Within HSE06 on r2SCAN geometries, a Zn atom (bonded to 4 O; 2.67 Å from the defect) at an O vacancy (charge +2; the missing O was bonded to 1 In, 1 Ga and 1 Zn; nearest metals In at 2.5 Å, Zn at 2.7 Å, Ga at 2.8 Å, Zn at 3.0 Å and In at 3.1 Å) in amorphous InGaZnO4 of low density (5.24 g/cm³) (remark: such values missed their lab check; a learned potential made the glass) is found to have a quadrupole coupling C_Q of ⁶⁷Zn of 21.1 MHz.